Computed values

## SiH2Cl2 adsorbed on Mo(110), with half a layer of O in threefold hollows (2×1), coverage 0.89 per nm², intact
r2SCAN+rVV10 results
remark: at best metastable, as a reacted form is lower in r2SCAN+rVV10
net QTAIM charge of the adsorbate: 0.02 e
work function change upon adsorption: -0.65 eV

## SiMe3(NHSiMe3) adsorbed on amorphous Al2O3 with 7.2 OH per nm², not dissociated, surface concentration 0.45E14 cm-2
r2SCAN+rVV10 results
remark: one small patch, and a learned potential made the glass; the surface is metastable, as it has a lower form
net QTAIM charge of the adsorbate: 0.05 e
adsorbate-induced shift of the vacuum level: -0.14 eV

## cyclo[C(CCH2)CCHCHCH] adsorbed on Ru/Si-terminated CsCl-type RuSi(110)
rev-vdW-DF2 results
net atoms-in-molecules (AIM) charge of the adsorbate: -1.86 e
ΔWF on adsorption, 0.97 nm² per adsorbate: -0.46 eV
highest harmonic wavenumber of the adsorbate: 3131 cm^-1

## acetone adsorbed on bare RuAl(110), not dissociated, surface concentration 1.00E14 cm-2
r2SCAN+rVV10 results
net QTAIM charge of the adsorbate: -0.87 e
work function change upon adsorption: -0.68 eV